First-principles data

an O vacancy near the interface of SiO2 on relaxed Si0.5Ge0.5(001), 0.1 Å into the Si0.5Ge0.5 from interface 1, total charge 0, reaction: Si-Si + H2 → Si-H + H-Si by r2SCAN + harmonic transition-state theory (remark: one path at one site in one model; only H's modes are counted; no tunnelling; not checked against measurements) → kinetic isotope effect on the reverse rate, hydrogen over deuterium (at 125 °C) 3.1, kinetic isotope effect on the reverse rate, hydrogen over deuterium (at 400 °C) 2.1